Calculations on substitutional C on the N site at the 180° domain wall lying in the (10-10) plane of wurtzite AlN (the zigzag inversion boundary IDB*, charge -1, one defect per 185 Å² of wall) with HSE06 on r2SCAN+rVV10 geometries (remark: not checked against measurements; uncorrected for its images' field, which can attract the wall) yield an energy of attraction between the defect and the domain wall (negative if they repel) of 0.030 eV and an unsigned energy difference of the defect between the two domains of 0.000 eV.
With r2SCAN molecular dynamics, we obtain for the recoil ejection of Br from the surface of H-terminated Si(100)-(2×1) (initially one H per dimer atom) with 5.1 H atoms per nm² replaced by Br (kick along the outward normal to the Br atom, which has 1 Br-Si bond to the surface and is outermost, 1.18 nm² cell at 0 K, one trajectory after a recoil of 4.909 eV) a m(Br) within the atomic spheres at t = 16.19 fs of 0.00 μ_B, a m(Br) within the atomic spheres at t = 33.79 fs of 0.00 μ_B, a m(Br) within the atomic spheres at t = 53.59 fs of 0.00 μ_B, a m(Br) within the atomic spheres at t = 79.99 fs of 0.00 μ_B and a m(Br) within the atomic spheres at t = 117.39 fs of 0.46 μ_B.
With rev-vdW-DF2, we obtain for the Ta(N(CH3)2)4 adsorbate on the Al-terminated Al3Ta(110) slab (remark: this method missed its lab check) a formation energy relative to Ta(s), CH4(g), NH3(g) and H2(g) of 5.11 eV.
Calculations on B-steps, running along a close-packed direction with triangular microfacets, on the (111) surface of CoSi2 (fluorite structure, unreconstructed, terrace ending in a whole Si-Co-Si layer, one layer high, from the vicinal (553) surface with terraces 14.1 Å wide, second lowest-energy edge termination in PBEsol at midway chemical potentials, whose least coordinated atom is Si with 4 neighbours, with 1 more Si atom per period than the crystal and its terraces would have, mean over the Si atoms with 7 neighbours within 2.76 Å) with DFT-PBEsol yield an atomic shift from the bulk-truncated position perpendicular to the vicinal plane (positive toward the vacuum) of -0.02 angstrom and a mean signed deviation of bond lengths from their bulk values of -0.8 %.